{"compound": "a 3-layer stack of MoSi2N4 in AbBcBbA CaAbAaC AbBcBbA stacking", "system": "sites lettered from the bottom, anions in capitals", "method": "HSE06 on r²SCAN+rVV10 geometries", "remark": "not checked against measurements", "contribution of layer 2 from the bottom to the conduction band minimum [%]": 0.00, "contribution of layer 3 from the bottom to the conduction band minimum [%]": 50}
{"compound": "a 3-layer stack of H-MoTe2 in AbA BcB CbC stacking", "system": "sites lettered from the bottom, anions in capitals", "method": "HSE06 on r²SCAN+rVV10 geometries", "remark": "not checked against measurements", "contribution of layer 2 from the bottom to the conduction band minimum [%]": 46, "contribution of layer 3 from the bottom to the conduction band minimum [%]": 26}
{"compound": "a 3-layer stack of WS2 in AbA BcB CaC stacking", "system": "sites lettered from the bottom, anions in capitals", "method": "rev-vdW-DF2 with spin-orbit coupling", "remark": "not checked against measurements", "contribution of layer 2 from the bottom to the conduction band minimum [%]": 43, "contribution of layer 3 from the bottom to the conduction band minimum [%]": 14}
{"compound": "MoS2–WS2–MoS2 trilayer slab with atomic planes in the sequence AbA BcB CbC from bottom to top", "system": "registry given bottom first, anions in caps, strained to a shared lattice constant a", "method": "rev-vdW-DF2 with spin-orbit coupling", "remark": "not checked against measurements", "contribution of layer 2 from the bottom to the conduction band minimum [%]": 32, "contribution of layer 3 from the bottom to the conduction band minimum [%]": 21}
{"compound": "3L MoS2 (AbA/CaC/AcA)", "system": "stacking written from the bottom layer up, anion sites capitalized", "method": "rev-vdW-DF2 with spin-orbit coupling", "remark": "not checked against measurements", "contribution of layer 2 from the bottom to the conduction band minimum [%]": 55, "contribution of layer 3 from the bottom to the conduction band minimum [%]": 27}
{"compound": "stack of α-In2Se3-type Ga2Se3 (fourfold side down), α-In2Se3-type Ga2Se3 (fourfold side up) and α-In2Se3-type Ga2Se3 (fourfold side down) (bottom to top) in AbBcA BcAaB AbBcA stacking", "system": "stacking written from the bottom layer up, anion sites capitalized", "method": "HSE06 on r²SCAN+rVV10 geometries", "remark": "not checked against measurements", "contribution of layer 2 from the bottom to the conduction band minimum [%]": 45, "contribution of layer 3 from the bottom to the conduction band minimum [%]": 37}
{"compound": "MoSe2–WSe2–MoSe2 trilayer slab with atomic planes in the sequence AbA BcB CbC from bottom to top", "system": "registry given bottom first, anions in caps, strained to a shared lattice constant a", "method": "HSE06 on r²SCAN+rVV10 geometries", "remark": "not checked against measurements", "contribution of layer 2 from the bottom to the conduction band minimum [%]": 0.00, "contribution of layer 3 from the bottom to the conduction band minimum [%]": 0.00}
{"compound": "a stack of α-In2Se3-type In2S3 (fourfold side down), α-In2Se3-type In2S3 (fourfold side down) and α-In2Se3-type In2S3 (fourfold side up) (bottom to top) in AbBcA BcCaB CbAaC stacking", "system": "sites lettered from the bottom, anions in capitals", "method": "r²SCAN+rVV10", "remark": "not checked against measurements; rough, as the gap is nearly or fully closed", "contribution of layer 2 from the bottom to the conduction band minimum [%]": 5, "contribution of layer 3 from the bottom to the conduction band minimum [%]": 1}
{"compound": "a 3-layer stack of GaS in AbbA CaaC AbbA stacking", "system": "sites lettered from the bottom, anions in capitals", "method": "r²SCAN+rVV10", "remark": "not checked against measurements", "contribution of layer 2 from the bottom to the conduction band minimum [%]": 58, "contribution of layer 3 from the bottom to the conduction band minimum [%]": 21}
{"compound": "3L WSe2 (AbA BaB AbA)", "system": "stacking written from the bottom layer up, anion sites capitalized", "method": "rev-vdW-DF2 with spin-orbit coupling", "remark": "not checked against measurements", "contribution of layer 2 from the bottom to the conduction band minimum [%]": 64, "contribution of layer 3 from the bottom to the conduction band minimum [%]": 18}
{"compound": "stack of α-In2Se3 (fourfold side down), α-In2Se3 (fourfold side down) and α-In2Se3 (fourfold side up) (bottom to top) in AbBcA BcCaB CbAaC stacking", "system": "stacking written from the bottom layer up, anion sites capitalized", "method": "rev-vdW-DF2 with spin-orbit coupling", "remark": "not checked against measurements; rough, as the gap is nearly or fully closed", "contribution of layer 2 from the bottom to the conduction band minimum [%]": 68, "contribution of layer 3 from the bottom to the conduction band minimum [%]": 26}
{"compound": "a 3-layer stack of GaSe in AbbA BaaB AbbA stacking", "system": "sites lettered from the bottom, anions in capitals", "method": "HSE06 on r²SCAN+rVV10 geometries", "remark": "not checked against measurements", "contribution of layer 2 from the bottom to the conduction band minimum [%]": 41, "contribution of layer 3 from the bottom to the conduction band minimum [%]": 29}
{"compound": "3-layer stack of InSe in AbbA BaaB AbbA stacking", "system": "stacking written from the bottom layer up, anion sites capitalized", "method": "r²SCAN+rVV10", "remark": "not checked against measurements", "contribution of layer 2 from the bottom to the conduction band minimum [%]": 40, "contribution of layer 3 from the bottom to the conduction band minimum [%]": 30}